Task: estimate the HSE06 hybrid DFT result for MgNiZrTi3O10 (P2/m).
Answer: theoretical VBM–CBM gap 3.54 eV

Q: What does r²SCANh give for TlBi11In20O48 (C2)?
A: The theoretical VBM–CBM gap is 2.90 eV.

Task: estimate the HSE06 hybrid DFT result for RbZnP (P63/mmc).
Answer: theoretical VBM–CBM gap 1.50 eV

Q: What does HSE06 hybrid DFT give for Sr7Si21N32 (Cm)?
A: The theoretical VBM–CBM gap is 3.59 eV.